First-principles data

compound  case  method  remark  lower limit of log10 of the uptake rate on TiN(100) over that on Si3N4 (150 °C)  lower limit of log10 of the uptake rate on TiN(100) over that on Si3N4 (250 °C)  lower limit of log10 of the uptake rate on TiN(100) over that on Si3N4 (350 °C)  upper limit of log10 of the uptake rate on TiN(100) over that on Si3N4 (150 °C)  upper limit of log10 of the uptake rate on TiN(100) over that on Si3N4 (250 °C)  upper limit of log10 of the uptake rate on TiN(100) over that on Si3N4 (350 °C)
TiN(100) (bare) vs. a-Si₃N₄ (NH₂: 4.3 nm⁻², NH: 4.3 nm⁻²)  initial uptake of tricarbonyl(2,3-dimethylbutadiene)ruthenium after the inhibitor butanal (100 Pa; a layer with a one-molecule gap in each cell wherever it stays), precursor at 10 Pa  transition-state theory on rev-vdW-DF2//r2SCAN+rVV10 (no better than guessing on published processes)  this method missed its lab check on sticking probabilities; first steps on ideal surfaces, not a film's selectivity; one patch of a glass that a learned potential made; the limits are for a further step that takes 1 s or no time; the slab has a lower form; this approach missed its lab check on selectivity; uptake on TiN(100) is rough  -21.3  -20.3  -19.6  -11.2  -9.5  -8.4